Compound, Case, Method, Remark, Result
amorphous SiO2 with 4.1 OH/nm², "band of the O-H stretch of hydrogen-bonded OH bonded to Si (the 2nd highest in wavenumber of 3 such; one mode per cell) at the reacting site after the step O-H* + SiMe3(NC4H8) → O-SiMe2(NC4H8)* + CH4, 1.5 nm² cell", rev-vdW-DF2, "such values missed their lab check in r2SCAN+rVV10; one small patch, and a learned potential made the glass; the product may have lower forms", harmonic vibrational frequency 3177 cm-1
bare (0001)-oriented Ru, "band of the antisymmetric deformation of CH3 bonded to C (the higher in wavenumber of 2 such; 3 modes per cell) at the reacting site after the step AlMe2(OiPr) → AlMe(OiPr)* + Me*, 1.0 nm² cell", rev-vdW-DF2, such values missed their lab check in r2SCAN+rVV10; the product may have lower forms, intensity-weighted mean harmonic frequency 1422 cm-1
β-Si3N4(0001) surface terminated with 6.0 NH2 and 6.0 NH per nm², "band of the wag of NH2 bonded to Hf and Si (the 3rd highest in wavenumber of 3 such; one mode per cell) at the reacting site after the step N-H* + HfCl4 → N-HfCl3* + HCl, 1.5 nm² cell", PBEsol, "such values missed their lab check in r2SCAN+rVV10; the product may have lower forms; less sure, as it couples to atoms that were held", harmonic vibrational frequency 703 cm-1
bare (110)-oriented Mo, "band of the up-and-down vibration of H bonded to three Mo (mixed with the in-plane vibration of H bonded to three Mo; one mode per cell) at the reacting site before the step Et* + H* → C2H6 (earlier: C2H6 dissociates at a bond to H), 1.1 nm² cell", PBEsol, such values missed their lab check in r2SCAN+rVV10, harmonic vibrational frequency 1126 cm-1